Relaxed structures from a DFT study of Hf at the coincidence interface of Mo(110) with TiN(001)

They can include metastable forms and reference structures, such as a clean host or a free molecule. Learned potentials proposed many of the starting structures, and made any amorphous part.

A periodic cell (HfMo69N40Ti40), relaxed in r2SCAN with the first 32 atoms held:
150
Lattice="8.1857 0 0 1.819 10.29 0 0 0 22.2019" pbc="T T T"
N 4.09 0.006 18.455
N 6.087 2.063 18.514
N 3.911 8.24 18.514
N 8.182 0.006 18.633
Ti 6.169 0.065 18.627
Ti 4.034 2.012 18.583
Ti 6.021 4.099 18.626
Ti 3.978 6.204 18.626
Ti 5.964 8.291 18.583
Ti 3.829 10.238 18.627
N 2.019 2.012 18.674
Ti 8.172 2.114 18.725
N 4.009 4.093 18.707
N 8.087 4.115 18.713
Ti 1.993 4.153 18.685
N 1.911 6.188 18.713
N 5.989 6.21 18.707
Ti 8.005 6.15 18.685
Ti 1.826 8.189 18.725
N 7.979 8.291 18.674
Mo 4.085 3.926 20.912
Mo 5.914 6.377 20.912
Mo 2.296 1.406 21.02
Mo 7.702 8.897 21.02
Mo 7.676 1.219 21.227
Mo 5.025 1.287 21.184
Mo 6.89 3.856 21.203
Mo 3.109 6.447 21.203
Mo 4.973 9.016 21.184
Mo 2.322 9.084 21.227
Mo 1.296 3.853 21.275
Mo 8.702 6.45 21.275
Mo 4.091 0.009 1.063
Mo 3.174 2.605 1.112
Mo 5.88 2.584 1.097
Mo 2.3 5.146 1.149
Mo 4.997 5.151 1.093
Mo 7.694 5.161 1.149
Mo 4.117 7.725 1.098
Mo 6.817 7.699 1.111
Mo 1.368 0.049 1.156
Mo 0.454 2.556 1.168
Mo 9.539 7.752 1.17
Mo 8.626 10.258 1.157
Mo 2.286 1.299 3.342
Mo 4.988 1.301 3.35
Mo 4.098 3.872 3.349
Mo 7.706 9.021 3.349
Mo 7.714 1.298 3.37
Mo 1.355 3.868 3.363
Mo 6.805 3.869 3.352
Mo 3.187 6.441 3.351
Mo 5.902 6.444 3.35
Mo 8.632 6.446 3.361
Mo 2.278 9.014 3.364
Mo 4.997 9.017 3.354
Mo 9.527 7.729 5.548
Mo 1.357 0.012 5.588
Mo 4.084 0.015 5.567
Mo 6.794 0.021 5.573
Mo 3.176 2.586 5.591
Mo 5.898 2.589 5.572
Mo 8.639 2.583 5.568
Mo 2.277 5.153 5.557
Mo 4.999 5.157 5.587
Mo 7.718 5.16 5.576
Mo 4.104 7.724 5.555
Mo 6.801 7.733 5.591
Mo 3.12 6.417 7.736
Mo 2.286 9.082 7.691
Mo 2.296 1.326 7.78
Mo 7.723 1.293 7.805
Mo 5.02 1.361 7.838
Mo 1.341 3.844 7.796
Mo 4.094 3.9 7.823
Mo 6.882 3.874 7.768
Mo 5.895 6.418 7.823
Mo 8.64 6.464 7.765
Mo 7.703 9.023 7.779
Mo 4.958 8.97 7.865
Mo 6.36 0.152 9.968
Mo 3.737 2.024 10.045
Mo 8.388 2.417 10.002
Hf 1.679 7.909 9.98
Mo 6.289 8.248 10.022
Mo 3.632 10.22 9.981
Mo 5.734 4.014 10.069
Mo 2.221 4.498 10.087
Mo 7.799 5.743 10.068
Mo 4.259 6.229 10.083
Ti 4.101 0.003 12.067
Ti 8.185 0.009 12.136
Ti 2.003 2.087 12.141
Ti 6.095 2.06 12.142
N 2.036 0.003 12.169
N 6.152 0.012 12.175
N 4.034 2.047 12.211
N 8.154 2.073 12.191
Ti 4.005 4.125 12.215
Ti 8.104 4.109 12.205
Ti 6.016 6.16 12.224
N 1.856 8.213 12.191
Ti 3.929 8.239 12.177
N 5.977 8.245 12.194
Ti 7.995 8.216 12.191
N 1.968 4.137 12.266
N 6.044 4.093 12.255
Ti 1.904 6.167 12.272
N 3.976 6.193 12.253
N 8.041 6.151 12.261
N 0.001 0.004 14.295
Ti 2.043 0.002 14.275
N 4.094 0.004 14.251
Ti 6.143 0.013 14.283
Ti 4.044 2.046 14.304
N 2 2.06 14.321
N 6.096 2.058 14.289
Ti 8.146 2.061 14.305
Ti 3.967 6.187 14.344
Ti 1.863 8.238 14.299
N 3.912 8.24 14.299
Ti 5.96 8.25 14.302
N 8.006 8.236 14.33
Ti 1.965 4.119 14.369
N 4.003 4.117 14.362
Ti 6.043 4.104 14.354
N 8.096 4.118 14.359
N 1.912 6.175 14.374
N 6.006 6.177 14.361
Ti 8.042 6.17 14.361
N 2.041 0.005 16.447
Ti 4.09 0.006 16.445
N 6.141 0.005 16.447
Ti 8.185 0.005 16.489
Ti 1.988 2.053 16.515
N 4.045 2.06 16.454
Ti 6.104 2.052 16.46
N 8.142 2.058 16.488
N 1.952 4.117 16.535
Ti 3.995 4.114 16.538
N 6.051 4.121 16.502
Ti 8.101 4.109 16.515
Ti 1.901 6.188 16.509
N 3.954 6.178 16.499
Ti 6.009 6.186 16.536
N 8.05 6.181 16.53
N 1.858 8.242 16.5
Ti 3.897 8.248 16.458
N 5.957 8.24 16.454
Ti 8.013 8.248 16.51

A periodic cell (HfMo69N40Ti40), relaxed in r2SCAN with the first 32 atoms held:
150
Lattice="8.1857 0 0 1.819 10.29 0 0 0 22.2019" pbc="T T T"
N 4.09 0.006 18.455
N 6.087 2.063 18.514
N 3.911 8.24 18.514
N 8.182 0.006 18.633
Ti 6.169 0.065 18.627
Ti 4.034 2.012 18.583
Ti 6.021 4.099 18.626
Ti 3.978 6.204 18.626
Ti 5.964 8.291 18.583
Ti 3.829 10.238 18.627
N 2.019 2.012 18.674
Ti 8.172 2.114 18.725
N 4.009 4.093 18.707
N 8.087 4.115 18.713
Ti 1.993 4.153 18.685
N 1.911 6.188 18.713
N 5.989 6.21 18.707
Ti 8.005 6.15 18.685
Ti 1.826 8.189 18.725
N 7.979 8.291 18.674
Mo 4.085 3.926 20.912
Mo 5.914 6.377 20.912
Mo 2.296 1.406 21.02
Mo 7.702 8.897 21.02
Mo 7.676 1.219 21.227
Mo 5.025 1.287 21.184
Mo 6.89 3.856 21.203
Mo 3.109 6.447 21.203
Mo 4.973 9.016 21.184
Mo 2.322 9.084 21.227
Mo 1.296 3.853 21.275
Mo 8.702 6.45 21.275
Mo 4.089 0.014 1.065
Mo 3.178 2.614 1.108
Mo 5.88 2.59 1.095
Mo 2.301 5.153 1.15
Mo 5 5.16 1.094
Mo 7.696 5.167 1.147
Mo 4.116 7.73 1.097
Mo 6.821 7.705 1.11
Mo 1.37 0.055 1.156
Mo 0.457 2.561 1.169
Mo 9.541 7.758 1.17
Mo 8.628 10.264 1.155
Mo 2.282 1.306 3.346
Mo 4.99 1.311 3.346
Mo 4.093 3.88 3.347
Mo 5.898 6.451 3.345
Mo 7.71 9.03 3.348
Mo 7.716 1.308 3.365
Mo 1.359 3.881 3.355
Mo 6.811 3.88 3.353
Mo 3.188 6.452 3.353
Mo 8.634 6.457 3.364
Mo 2.282 9.022 3.364
Mo 5.006 9.02 3.353
Mo 1.372 0.024 5.581
Mo 4.077 0.036 5.551
Mo 6.814 0.027 5.561
Mo 3.173 2.611 5.58
Mo 5.893 2.61 5.555
Mo 8.64 2.594 5.569
Mo 2.272 5.176 5.569
Mo 4.999 5.179 5.587
Mo 7.718 5.172 5.567
Mo 4.094 7.747 5.572
Mo 6.812 7.743 5.598
Mo 9.544 7.746 5.561
Mo 7.745 1.321 7.746
Mo 7.682 8.999 7.709
Mo 2.286 1.329 7.787
Mo 4.995 1.408 7.768
Mo 1.336 3.883 7.783
Mo 4.078 3.93 7.818
Mo 6.876 3.901 7.772
Mo 5.891 6.417 7.82
Mo 3.111 6.456 7.77
Mo 8.646 6.492 7.809
Mo 2.259 9.064 7.792
Mo 4.97 8.998 7.863
Hf 6.386 0.131 9.96
Mo 8.407 2.441 9.997
Mo 1.68 7.87 9.992
Mo 6.245 8.191 10.043
Mo 3.59 10.19 9.964
Mo 3.761 2.026 10.054
Mo 5.728 3.966 10.071
Mo 2.234 4.444 10.083
Mo 7.81 5.751 10.081
Mo 4.269 6.242 10.079
Ti 3.91 8.224 12.129
Ti 5.907 10.277 12.116
N 6.16 0.003 12.177
N 4.028 2.04 12.218
Ti 2 2.073 12.151
Ti 6.093 2.062 12.206
N 8.157 2.069 12.191
Ti 3.998 4.121 12.213
Ti 8.104 4.102 12.205
Ti 6.012 6.139 12.21
Ti 1.903 6.167 12.203
N 1.864 8.205 12.194
N 5.975 8.226 12.201
Ti 8.012 8.196 12.156
Ti 1.838 10.28 12.186
N 3.854 10.277 12.164
N 1.966 4.126 12.276
N 6.042 4.085 12.257
N 8.045 6.144 12.26
N 3.97 6.186 12.254
Ti 4.04 2.043 14.299
N 1.998 2.053 14.326
N 6.095 2.052 14.308
Ti 8.146 2.058 14.302
Ti 3.963 6.184 14.349
Ti 1.863 8.22 14.304
N 3.912 8.229 14.288
Ti 5.96 8.236 14.292
N 8.005 8.225 14.324
N 1.821 10.284 14.307
Ti 3.864 10.277 14.284
N 5.912 10.284 14.262
Ti 7.964 10.287 14.281
Ti 1.963 4.12 14.373
N 4.001 4.113 14.363
Ti 6.041 4.104 14.361
N 8.095 4.112 14.361
N 1.911 6.169 14.354
N 6.004 6.171 14.358
Ti 8.043 6.165 14.363
N 2.042 0.002 16.45
Ti 4.091 0.002 16.443
Ti 0 -0.001 16.482
N 6.142 0 16.46
Ti 6.103 2.05 16.458
Ti 1.988 2.05 16.518
N 4.043 2.057 16.454
N 8.143 2.055 16.488
N 1.951 4.114 16.536
Ti 3.994 4.112 16.538
N 6.049 4.119 16.503
Ti 8.101 4.107 16.516
Ti 1.901 6.186 16.511
N 3.952 6.175 16.499
Ti 6.008 6.183 16.536
N 8.051 6.178 16.53
N 1.86 8.238 16.487
Ti 3.9 8.243 16.462
N 5.958 8.236 16.45
Ti 8.012 8.242 16.517

A periodic cell (HfMo69N40Ti40), relaxed in r2SCAN with the first 32 atoms held:
150
Lattice="8.1857 0 0 1.819 10.29 0 0 0 22.2019" pbc="T T T"
N 4.09 0.006 18.455
N 6.087 2.063 18.514
N 3.911 8.24 18.514
N 8.182 0.006 18.633
Ti 6.169 0.065 18.627
Ti 4.034 2.012 18.583
Ti 6.021 4.099 18.626
Ti 3.978 6.204 18.626
Ti 5.964 8.291 18.583
Ti 3.829 10.238 18.627
N 2.019 2.012 18.674
Ti 8.172 2.114 18.725
N 4.009 4.093 18.707
N 8.087 4.115 18.713
Ti 1.993 4.153 18.685
N 1.911 6.188 18.713
N 5.989 6.21 18.707
Ti 8.005 6.15 18.685
Ti 1.826 8.189 18.725
N 7.979 8.291 18.674
Mo 4.085 3.926 20.912
Mo 5.914 6.377 20.912
Mo 2.296 1.406 21.02
Mo 7.702 8.897 21.02
Mo 7.676 1.219 21.227
Mo 5.025 1.287 21.184
Mo 6.89 3.856 21.203
Mo 3.109 6.447 21.203
Mo 4.973 9.016 21.184
Mo 2.322 9.084 21.227
Mo 1.296 3.853 21.275
Mo 8.702 6.45 21.275
Mo 3.182 2.589 1.116
Mo 5.885 2.565 1.105
Mo 2.307 5.128 1.149
Mo 5.006 5.133 1.098
Mo 4.122 7.707 1.098
Mo 6.824 7.684 1.113
Mo 5.912 10.284 1.07
Mo 1.375 0.032 1.162
Mo 0.459 2.537 1.175
Mo 7.701 5.144 1.153
Mo 9.544 7.735 1.172
Mo 8.631 10.241 1.161
Mo 2.295 1.263 3.354
Mo 5.003 1.265 3.362
Mo 7.724 1.264 3.37
Mo 1.372 3.827 3.371
Mo 4.105 3.834 3.357
Mo 6.812 3.831 3.367
Mo 3.199 6.407 3.352
Mo 5.91 6.408 3.357
Mo 8.644 6.406 3.36
Mo 2.289 8.984 3.372
Mo 5.02 8.982 3.357
Mo 7.72 8.986 3.354
Mo 0.474 2.538 5.562
Mo 3.217 2.526 5.621
Mo 5.925 2.539 5.587
Mo 2.287 5.108 5.57
Mo 5.011 5.111 5.597
Mo 7.737 5.113 5.57
Mo 1.369 7.678 5.559
Mo 4.108 7.667 5.564
Mo 6.826 7.671 5.586
Mo 3.195 10.244 5.562
Mo 5.909 10.248 5.581
Mo 8.623 10.26 5.609
Mo 7.811 1.182 7.793
Mo 2.232 1.256 7.792
Mo 1.364 3.783 7.812
Mo 6.909 3.836 7.781
Mo 3.126 6.358 7.764
Mo 5.93 6.363 7.836
Mo 8.681 6.421 7.782
Mo 4.964 8.889 7.824
Mo 7.745 8.883 7.792
Mo 2.297 8.959 7.783
Mo 4.097 3.913 7.851
Hf 5.034 1.246 8.12
Mo 3.672 10.123 9.944
Mo 3.411 2.395 10.018
Mo 8.251 2.45 9.975
Mo 1.647 7.908 10.039
Mo 6.228 8.298 10.044
Mo 8.503 10.136 9.983
Mo 5.785 4.147 10.098
Mo 2.063 4.62 10.104
Mo 7.778 5.881 10.108
Mo 4.251 6.327 10.084
Ti 4.079 0.047 11.996
Ti 0.013 0.028 12.147
N 6.15 0.033 12.117
N 3.998 2.093 12.127
Ti 6.065 2.081 12.074
Ti 3.911 8.272 12.141
N 2.033 0.033 12.163
Ti 1.952 2.104 12.168
N 8.116 2.095 12.178
Ti 8.071 4.139 12.193
Ti 3.967 4.182 12.221
Ti 5.989 6.207 12.235
N 1.859 8.239 12.216
Ti 7.992 8.229 12.166
N 5.966 8.283 12.213
N 6.011 4.129 12.253
N 1.923 4.179 12.274
Ti 1.889 6.216 12.277
N 3.95 6.234 12.259
N 8.02 6.186 12.287
N 4.084 0.031 14.223
Ti 2.039 0.021 14.277
Ti 6.128 0.034 14.26
N 8.172 0.026 14.293
N 1.988 2.081 14.32
Ti 4.031 2.073 14.277
N 6.079 2.079 14.258
Ti 8.124 2.083 14.293
Ti 6.027 4.121 14.34
Ti 1.85 8.259 14.323
N 3.902 8.262 14.297
Ti 5.953 8.282 14.304
N 7.995 8.26 14.326
Ti 1.943 4.144 14.369
N 3.985 4.14 14.358
N 8.076 4.138 14.359
N 1.898 6.199 14.379
Ti 3.954 6.21 14.357
N 5.99 6.199 14.364
Ti 8.025 6.193 14.377
N 2.037 0.016 16.445
Ti 4.086 0.019 16.44
N 6.135 0.017 16.44
N 4.039 2.069 16.445
Ti 8.177 0.019 16.479
Ti 1.985 2.062 16.499
Ti 6.094 2.061 16.455
N 8.135 2.069 16.482
N 1.944 4.127 16.534
Ti 3.99 4.12 16.529
N 6.043 4.13 16.495
Ti 8.092 4.116 16.52
Ti 1.895 6.2 16.509
N 3.946 6.188 16.503
Ti 6.001 6.196 16.532
N 8.044 6.193 16.537
N 1.853 8.255 16.495
Ti 3.896 8.261 16.462
N 5.952 8.253 16.452
Ti 8.005 8.262 16.511

A periodic cell (HfMo69N40Ti40), relaxed in r2SCAN with the first 32 atoms held:
150
Lattice="8.1857 0 0 1.819 10.29 0 0 0 22.2019" pbc="T T T"
N 4.09 0.006 18.455
N 6.087 2.063 18.514
N 3.911 8.24 18.514
N 8.182 0.006 18.633
Ti 6.169 0.065 18.627
Ti 4.034 2.012 18.583
Ti 6.021 4.099 18.626
Ti 3.978 6.204 18.626
Ti 5.964 8.291 18.583
Ti 3.829 10.238 18.627
N 2.019 2.012 18.674
Ti 8.172 2.114 18.725
N 4.009 4.093 18.707
N 8.087 4.115 18.713
Ti 1.993 4.153 18.685
N 1.911 6.188 18.713
N 5.989 6.21 18.707
Ti 8.005 6.15 18.685
Ti 1.826 8.189 18.725
N 7.979 8.291 18.674
Mo 4.085 3.926 20.912
Mo 5.914 6.377 20.912
Mo 2.296 1.406 21.02
Mo 7.702 8.897 21.02
Mo 7.676 1.219 21.227
Mo 5.025 1.287 21.184
Mo 6.89 3.856 21.203
Mo 3.109 6.447 21.203
Mo 4.973 9.016 21.184
Mo 2.322 9.084 21.227
Mo 1.296 3.853 21.275
Mo 8.702 6.45 21.275
Mo 4.089 0.017 1.062
Mo 3.176 2.615 1.11
Mo 5.877 2.592 1.095
Mo 2.301 5.153 1.149
Mo 4.999 5.159 1.092
Mo 7.695 5.167 1.149
Mo 4.115 7.73 1.096
Mo 6.819 7.705 1.107
Mo 1.369 0.058 1.154
Mo 0.454 2.564 1.172
Mo 9.54 7.758 1.169
Mo 8.627 10.266 1.154
Mo 2.283 1.31 3.343
Mo 5.896 6.457 3.348
Mo 4.999 9.027 3.345
Mo 7.708 9.033 3.346
Mo 4.993 1.314 3.35
Mo 7.712 1.316 3.358
Mo 1.357 3.881 3.362
Mo 4.093 3.881 3.352
Mo 6.805 3.885 3.358
Mo 3.187 6.45 3.353
Mo 8.634 6.456 3.357
Mo 2.275 9.03 3.359
Mo 4.076 0.046 5.544
Mo 4.081 7.754 5.548
Mo 1.351 0.049 5.567
Mo 6.803 0.029 5.581
Mo 3.182 2.614 5.597
Mo 5.898 2.604 5.575
Mo 8.641 2.599 5.569
Mo 2.267 5.184 5.574
Mo 4.997 5.181 5.602
Mo 7.715 5.177 5.565
Mo 6.811 7.732 5.567
Mo 9.535 7.746 5.557
Mo 4.93 9.04 7.711
Mo 7.732 9.068 7.712
Mo 2.289 1.335 7.795
Mo 7.743 1.316 7.793
Mo 1.326 3.881 7.785
Mo 4.076 3.909 7.837
Mo 6.879 3.906 7.777
Mo 5.861 6.419 7.789
Mo 3.093 6.459 7.775
Mo 8.62 6.525 7.804
Mo 2.262 9.069 7.789
Mo 5.029 1.362 7.857
Mo 6.452 0.174 9.965
Mo 8.372 2.416 10.008
Mo 1.645 7.893 9.98
Hf 6.251 8.23 9.977
Mo 3.6 10.196 9.976
Mo 3.769 1.979 10.058
Mo 5.729 4.011 10.083
Mo 2.236 4.43 10.103
Mo 7.91 5.708 10.09
Mo 4.172 6.173 10.118
Ti 6.1 2.045 12.141
Ti 2.004 2.07 12.135
Ti 1.824 10.281 12.121
Ti 5.915 10.289 12.132
N 6.164 -0.001 12.164
N 4.04 2.03 12.221
N 8.158 2.059 12.201
Ti 4.006 4.098 12.236
Ti 8.103 4.09 12.223
Ti 6.021 6.142 12.236
Ti 1.905 6.167 12.21
N 1.867 8.211 12.182
Ti 3.918 8.226 12.159
N 5.986 8.23 12.194
Ti 8.028 8.202 12.195
N 3.85 10.28 12.174
N 1.972 4.119 12.283
N 6.045 4.081 12.259
N 8.056 6.136 12.254
N 3.967 6.179 12.259
Ti 6.149 0 14.271
Ti 4.044 2.039 14.313
N 6.098 2.047 14.294
N 2.001 2.05 14.326
Ti 8.15 2.051 14.313
Ti 3.964 6.179 14.342
Ti 1.866 8.224 14.305
N 3.913 8.229 14.294
Ti 5.965 8.235 14.292
N 8.011 8.226 14.329
N 1.822 10.283 14.294
Ti 3.861 10.28 14.275
N 5.916 10.284 14.263
Ti 1.965 4.115 14.373
N 4.005 4.11 14.368
Ti 6.046 4.097 14.355
N 8.098 4.109 14.363
N 1.915 6.167 14.361
N 6.007 6.166 14.364
Ti 8.049 6.16 14.356
N 2.042 0.001 16.446
Ti 4.092 0 16.442
N 6.143 -0.001 16.446
Ti -0.001 -0.001 16.493
Ti 1.99 2.049 16.52
Ti 6.104 2.046 16.463
N 4.045 2.055 16.457
N 8.144 2.052 16.492
N 1.952 4.112 16.536
Ti 3.996 4.11 16.536
N 6.052 4.116 16.502
Ti 8.102 4.104 16.513
Ti 1.903 6.186 16.516
N 3.954 6.175 16.498
Ti 6.009 6.181 16.537
N 8.052 6.176 16.529
N 1.861 8.237 16.488
Ti 3.9 8.242 16.461
N 5.959 8.234 16.46
Ti 8.015 8.241 16.509

A periodic cell (HfMo69N40Ti40), relaxed in r2SCAN with the first 32 atoms held:
150
Lattice="8.1857 0 0 1.819 10.29 0 0 0 22.2019" pbc="T T T"
N 4.09 0.006 18.455
N 6.087 2.063 18.514
N 3.911 8.24 18.514
N 8.182 0.006 18.633
Ti 6.169 0.065 18.627
Ti 4.034 2.012 18.583
Ti 6.021 4.099 18.626
Ti 3.978 6.204 18.626
Ti 5.964 8.291 18.583
Ti 3.829 10.238 18.627
N 2.019 2.012 18.674
Ti 8.172 2.114 18.725
N 4.009 4.093 18.707
N 8.087 4.115 18.713
Ti 1.993 4.153 18.685
N 1.911 6.188 18.713
N 5.989 6.21 18.707
Ti 8.005 6.15 18.685
Ti 1.826 8.189 18.725
N 7.979 8.291 18.674
Mo 4.085 3.926 20.912
Mo 5.914 6.377 20.912
Mo 2.296 1.406 21.02
Mo 7.702 8.897 21.02
Mo 7.676 1.219 21.227
Mo 5.025 1.287 21.184
Mo 6.89 3.856 21.203
Mo 3.109 6.447 21.203
Mo 4.973 9.016 21.184
Mo 2.322 9.084 21.227
Mo 1.296 3.853 21.275
Mo 8.702 6.45 21.275
Mo 4.089 0.011 1.067
Mo 3.174 2.605 1.112
Mo 5.878 2.584 1.097
Mo 2.301 5.149 1.15
Mo 4.997 5.152 1.093
Mo 7.694 5.161 1.148
Mo 4.118 7.726 1.093
Mo 6.819 7.702 1.11
Mo 1.367 0.049 1.161
Mo 0.456 2.556 1.17
Mo 9.538 7.754 1.167
Mo 8.625 10.262 1.154
Mo 4.099 3.871 3.349
Mo 5.897 6.449 3.346
Mo 2.287 1.3 3.352
Mo 4.99 1.3 3.355
Mo 7.713 1.302 3.37
Mo 1.359 3.867 3.358
Mo 6.807 3.871 3.353
Mo 3.182 6.449 3.351
Mo 8.634 6.449 3.356
Mo 2.281 9.025 3.357
Mo 5 9.019 3.351
Mo 7.71 9.023 3.355
Mo 7.713 5.153 5.545
Mo 1.357 0.018 5.593
Mo 4.086 0.02 5.571
Mo 6.804 0.016 5.592
Mo 0.458 2.583 5.567
Mo 3.179 2.592 5.593
Mo 5.897 2.593 5.579
Mo 2.287 5.156 5.55
Mo 4.992 5.166 5.577
Mo 4.089 7.738 5.56
Mo 6.795 7.74 5.578
Mo 9.531 7.737 5.568
Mo 8.693 6.515 7.661
Mo 2.291 1.318 7.8
Mo 5.028 1.349 7.841
Mo 7.725 1.293 7.812
Mo 1.322 3.856 7.78
Mo 4.072 3.915 7.816
Mo 6.867 3.893 7.753
Mo 3.119 6.445 7.779
Mo 5.882 6.422 7.792
Mo 4.955 8.987 7.83
Mo 7.698 9.016 7.81
Mo 2.272 9.072 7.79
Mo 6.399 0.148 9.964
Mo 8.387 2.444 10.006
Hf 7.841 5.808 10.027
Mo 1.709 7.909 10.005
Mo 3.62 10.138 9.979
Mo 3.779 2.015 10.053
Mo 5.701 3.929 10.079
Mo 2.244 4.393 10.1
Mo 4.295 6.247 10.074
Mo 6.188 8.295 10.052
Ti 0.007 0.001 12.106
Ti 4.097 0 12.084
Ti 6.104 2.041 12.146
Ti 2.009 2.07 12.138
Ti 3.921 8.232 12.13
Ti 8.006 8.212 12.144
N 4.041 2.037 12.226
N 8.16 2.067 12.192
Ti 4.01 4.121 12.23
Ti 1.921 6.176 12.208
Ti 6 6.154 12.242
N 1.861 8.22 12.188
N 5.972 8.245 12.218
N 3.855 10.282 12.181
N 7.978 10.288 12.172
N 1.976 4.123 12.277
N 6.041 4.083 12.26
Ti 8.103 4.092 12.268
N 8.042 6.139 12.251
N 3.973 6.19 12.253
Ti 6.15 0.001 14.283
Ti 4.043 2.04 14.313
Ti 8.152 2.05 14.316
N 2.002 2.055 14.325
N 6.099 2.051 14.295
Ti 1.861 8.232 14.293
N 3.912 8.235 14.289
Ti 5.964 8.245 14.299
N 8.008 8.231 14.319
N 1.821 10.286 14.287
Ti 3.86 10.282 14.286
N 5.915 10.287 14.255
Ti 1.968 4.12 14.364
N 4.005 4.114 14.364
Ti 6.043 4.1 14.353
N 8.098 4.11 14.368
N 1.913 6.174 14.36
Ti 3.96 6.187 14.351
N 6.004 6.173 14.365
Ti 8.048 6.171 14.351
N 2.042 0.003 16.45
Ti 4.093 0.002 16.442
N 6.143 0.001 16.448
Ti 8.184 0.001 16.488
Ti 6.104 2.049 16.462
Ti 1.991 2.05 16.517
N 4.046 2.058 16.458
N 8.144 2.054 16.493
N 1.953 4.115 16.532
Ti 3.996 4.114 16.536
N 6.05 4.119 16.501
Ti 8.101 4.106 16.505
Ti 1.899 6.189 16.515
N 3.952 6.177 16.501
Ti 6.008 6.185 16.535
N 8.051 6.18 16.537
N 1.86 8.239 16.485
Ti 3.897 8.246 16.461
N 5.958 8.237 16.453
Ti 8.014 8.243 16.514

A periodic cell (HfMo69N40Ti40), relaxed in r2SCAN with the first 32 atoms held:
150
Lattice="8.1857 0 0 1.819 10.29 0 0 0 22.2019" pbc="T T T"
N 4.09 0.006 18.455
N 6.087 2.063 18.514
N 3.911 8.24 18.514
N 8.182 0.006 18.633
Ti 6.169 0.065 18.627
Ti 4.034 2.012 18.583
Ti 6.021 4.099 18.626
Ti 3.978 6.204 18.626
Ti 5.964 8.291 18.583
Ti 3.829 10.238 18.627
N 2.019 2.012 18.674
Ti 8.172 2.114 18.725
N 4.009 4.093 18.707
N 8.087 4.115 18.713
Ti 1.993 4.153 18.685
N 1.911 6.188 18.713
N 5.989 6.21 18.707
Ti 8.005 6.15 18.685
Ti 1.826 8.189 18.725
N 7.979 8.291 18.674
Mo 4.085 3.926 20.912
Mo 5.914 6.377 20.912
Mo 2.296 1.406 21.02
Mo 7.702 8.897 21.02
Mo 7.676 1.219 21.227
Mo 5.025 1.287 21.184
Mo 6.89 3.856 21.203
Mo 3.109 6.447 21.203
Mo 4.973 9.016 21.184
Mo 2.322 9.084 21.227
Mo 1.296 3.853 21.275
Mo 8.702 6.45 21.275
Mo 4.086 0.018 1.065
Mo 3.172 2.615 1.109
Mo 5.875 2.594 1.095
Mo 2.298 5.159 1.148
Mo 4.994 5.164 1.092
Mo 7.689 5.173 1.146
Mo 4.112 7.736 1.099
Mo 6.815 7.712 1.11
Mo 1.364 0.058 1.159
Mo 8.638 2.566 1.17
Mo 9.536 7.763 1.171
Mo 8.623 10.269 1.156
Mo 2.279 1.313 3.346
Mo 4.086 3.892 3.347
Mo 6.798 3.889 3.346
Mo 4.982 1.318 3.352
Mo 7.707 1.315 3.365
Mo 1.349 3.888 3.355
Mo 3.176 6.466 3.352
Mo 5.892 6.467 3.352
Mo 8.625 6.472 3.358
Mo 2.272 9.036 3.368
Mo 4.993 9.034 3.359
Mo 7.701 9.04 3.356
Mo 8.637 2.606 5.549
Mo 1.35 0.048 5.593
Mo 4.074 0.043 5.573
Mo 6.794 0.041 5.587
Mo 3.165 2.619 5.58
Mo 5.886 2.606 5.554
Mo 2.26 5.195 5.557
Mo 4.979 5.198 5.573
Mo 7.707 5.189 5.557
Mo 4.08 7.765 5.571
Mo 6.793 7.755 5.601
Mo 9.519 7.766 5.577
Mo 6.908 3.953 7.662
Mo 2.259 1.338 7.776
Mo 7.703 1.33 7.807
Mo 5.007 1.4 7.828
Mo 1.325 3.888 7.784
Mo 4.042 3.929 7.774
Mo 3.09 6.46 7.762
Mo 5.88 6.452 7.826
Mo 8.637 6.541 7.788
Mo 2.248 9.084 7.8
Mo 7.689 9.063 7.804
Mo 4.951 9.02 7.855
Mo 6.392 0.191 9.966
Mo 8.412 2.386 10.021
Mo 1.682 7.848 9.993
Mo 6.278 8.22 10.008
Mo 3.608 10.177 9.982
Mo 3.715 1.923 10.059
Hf 5.797 3.89 10.051
Mo 2.293 4.407 10.086
Mo 7.92 5.776 10.085
Mo 4.197 6.271 10.088
Ti 3.921 8.227 12.136
Ti 8.02 8.204 12.116
Ti 1.831 10.273 12.1
Ti 5.928 10.258 12.081
N 4.045 2.016 12.218
Ti 6.113 2.009 12.209
N 8.175 2.048 12.206
Ti 2.019 2.064 12.166
Ti 8.113 4.093 12.218
Ti 6.02 6.147 12.214
N 8.059 6.141 12.25
Ti 1.923 6.164 12.195
N 1.865 8.207 12.192
N 5.986 8.22 12.192
N 3.862 10.268 12.182
N 7.984 10.272 12.176
N 1.978 4.117 12.277
Ti 4.006 4.108 12.259
N 6.047 4.068 12.259
N 3.975 6.183 12.254
N 2.007 2.047 14.329
Ti 4.049 2.03 14.303
N 6.103 2.04 14.308
Ti 8.156 2.046 14.311
Ti 6.051 4.098 14.344
Ti 3.97 6.18 14.34
Ti 8.051 6.162 14.349
Ti 1.865 8.221 14.302
N 3.918 8.225 14.285
Ti 5.97 8.231 14.295
N 8.013 8.22 14.312
N 1.827 10.278 14.292
Ti 3.866 10.272 14.286
N 5.921 10.276 14.255
Ti 7.976 10.276 14.294
Ti 1.967 4.115 14.369
N 4.007 4.106 14.375
N 8.103 4.107 14.366
N 1.918 6.167 14.354
N 6.012 6.165 14.356
N 2.045 -0.001 16.45
Ti 5.913 10.288 16.444
Ti 1.993 2.048 16.515
Ti 6.106 2.046 16.456
N 4.048 2.053 16.457
N 8.146 2.051 16.491
N 1.954 4.113 16.535
Ti 3.998 4.11 16.536
N 6.054 4.116 16.507
Ti 8.104 4.105 16.516
Ti 1.904 6.185 16.514
N 3.955 6.173 16.497
Ti 6.011 6.179 16.535
N 8.054 6.176 16.526
N 1.862 8.236 16.487
Ti 3.902 8.241 16.458
N 5.962 8.233 16.451
Ti 8.016 8.239 16.513
Ti 1.823 10.286 16.493
N 7.965 10.286 16.451
